{"compound": "InCl2F", "space_group": "Immm, #71", "method": "r²SCAN+rVV10 shifted to the HSE06 gap", "refractive index at 589 nm (along a)": 1.85, "refractive index at 589 nm (along b)": 1.66, "refractive index at 589 nm (along c)": 1.81}
{"compound": "C20H8F12N2O8Ru2", "space_group": "P-1, #2", "method": "r²SCAN+rVV10 shifted to the HSE06 gap", "refractive index at 589 nm (at 38° from b)": 1.59, "refractive index at 589 nm (at 23° from a)": 2.00, "refractive index at 589 nm (at 55° from c)": 2.39}
{"compound": "C3H5N13O2", "space_group": "C2/c, #15", "method": "r²SCAN+rVV10 shifted to the HSE06 gap", "refractive index at 589 nm (at 7° from c)": 1.69, "refractive index at 589 nm (along b)": 1.83, "refractive index at 589 nm (nearly perpendicular to the bc plane)": 1.96}
{"compound": "C10H8Ag3ClN2O4S2", "space_group": "C2/c", "method": "r²SCAN+rVV10 shifted to the HSE06 gap", "refractive index at 589 nm (along c)": 1.81, "refractive index at 589 nm (perpendicular to the bc plane)": 2.12, "refractive index at 589 nm (along b)": 2.20}
{"compound": "LiBiBr4", "space_group": "C2/m", "method": "r²SCAN+rVV10 shifted to the HSE06 gap", "refractive index at 589 nm (at 41° from a)": 2.27, "refractive index at 589 nm (along b)": 2.33, "refractive index at 589 nm (at 12° from c)": 2.39}
{"compound": "MgTiWO6", "space_group": "P-31c, #163", "method": "r²SCAN shifted to the HSE06 gap", "refractive index at 589 nm (across c)": 2.38, "refractive index at 589 nm (along c)": 2.14}
{"compound": "RbLiBi2Mo4O16", "space_group": "C2/c, #15", "method": "r²SCAN shifted to the HSE06 gap + spin-orbit coupling", "refractive index at 589 nm (along b)": 2.28, "refractive index at 589 nm (at 16° from c)": 2.29, "refractive index at 589 nm (at 19° from a)": 2.36}
{"compound": "CsLiRhF6", "space_group": "P312, #149", "method": "r²SCAN shifted to the HSE06 gap", "refractive index at 589 nm (across c)": 1.62, "refractive index at 589 nm (along c)": 1.57}
{"compound": "C16H12Cl2OS", "space_group": "P21, #4", "method": "r²SCAN+rVV10 shifted to the HSE06 gap", "refractive index at 589 nm (along b)": 1.70, "refractive index at 589 nm (at 20° from a)": 1.95, "refractive index at 589 nm (at 27° from c)": 3.48}
{"compound": "C13H20O5", "space_group": "P21, #4", "method": "r²SCAN+rVV10 shifted to the HSE06 gap", "refractive index at 589 nm (along b)": 1.58, "refractive index at 589 nm (at 45° from c)": 1.59, "refractive index at 589 nm (at 38° from a)": 1.63}
{"compound": "Ba3PN", "space_group": "Pmc21, #26", "method": "r²SCAN+rVV10 shifted to the HSE06 gap", "refractive index at 589 nm (along a)": 3.12, "refractive index at 589 nm (along b)": 3.20, "refractive index at 589 nm (along c)": 3.14}
{"compound": "K3MoN3", "space_group": "Cmcm, #63", "method": "r²SCAN shifted to the HSE06 gap", "refractive index at 589 nm (along a)": 2.40, "refractive index at 589 nm (along b)": 2.31, "refractive index at 589 nm (along c)": 2.95}
{"compound": "C9H12Cl2NO4P", "space_group": "P-1, #2", "method": "r²SCAN+rVV10 shifted to the HSE06 gap", "refractive index at 589 nm (at 39° from b)": 1.58, "refractive index at 589 nm (at 51° from b)": 1.79, "refractive index at 589 nm (at 5° from c)": 2.17}
{"compound": "Na2Lu3(TeO3)4I3", "space_group": "P2/c, #13", "method": "r²SCAN shifted to the HSE06 gap", "refractive index at 589 nm (at 20° from a)": 2.26, "refractive index at 589 nm (at 20° from c)": 2.29, "refractive index at 589 nm (along b)": 2.29}
{"compound": "Rb2Cd5As4", "space_group": "Cmcm", "method": "r²SCAN+rVV10 shifted to the HSE06 gap", "refractive index at 589 nm (along a)": 3.87, "refractive index at 589 nm (along b)": 4.01, "refractive index at 589 nm (along c)": 3.74}
{"compound": "K2Cu2PuSe4", "space_group": "C2/m", "method": "r²SCAN+rVV10 shifted to the HSE06 gap", "refractive index at 589 nm (at 10° from a)": 1.99, "refractive index at 589 nm (at 14° from c)": 2.53, "refractive index at 589 nm (at 11° from b)": 2.62}
{"compound": "Rb5NdO4", "space_group": "Pmmn, #59", "method": "r²SCAN+rVV10 shifted to the HSE06 gap", "refractive index at 589 nm (along a)": 1.77, "refractive index at 589 nm (along b)": 1.76, "refractive index at 589 nm (along c)": 1.74}
{"compound": "K2PbMgO4", "space_group": "P2/m, #10", "method": "r²SCAN shifted to the HSE06 gap", "refractive index at 589 nm (at 30° from c)": 1.91, "refractive index at 589 nm (along b)": 1.98, "refractive index at 589 nm (at 14° from a)": 2.08}
{"compound": "FrCeCdSe3", "space_group": "Cmcm, #63", "method": "r²SCAN+rVV10 shifted to the HSE06 gap", "refractive index at 589 nm (along a)": 2.23, "refractive index at 589 nm (along b)": 2.13, "refractive index at 589 nm (along c)": 2.23}
{"compound": "C16H13BrO2S", "space_group": "P-1, #2", "method": "r²SCAN+rVV10 shifted to the HSE06 gap", "refractive index at 589 nm (at 21° from a)": 1.63, "refractive index at 589 nm (at 35° from b)": 1.96, "refractive index at 589 nm (at 18° from c)": 2.36}
{"compound": "wurtzite BeTe", "method": "r²SCAN shifted to the HSE06 gap", "refractive index at 589 nm (across c)": 2.73, "refractive index at 589 nm (along c)": 2.77, "experiment": "BeTe (F-43m): refractive index 2.65 (at 589 nm)"}
{"compound": "Rb2SeI2Br4", "space_group": "I4/m, #87", "method": "r²SCAN+rVV10 shifted to the HSE06 gap", "refractive index at 589 nm (across c)": 2.69, "refractive index at 589 nm (along c)": 3.55}
{"compound": "BiSI", "space_group": "P21/m, #11", "method": "r²SCAN+rVV10 shifted to the HSE06 gap", "refractive index at 589 nm (at 21° from c)": 2.94, "refractive index at 589 nm (at 17° from a)": 3.23, "refractive index at 589 nm (along b)": 3.36}
{"compound": "Na2GaAlS4", "space_group": "I-4, #82", "method": "r²SCAN shifted to the HSE06 gap", "refractive index at 589 nm (across c)": 2.12, "refractive index at 589 nm (along c)": 2.09}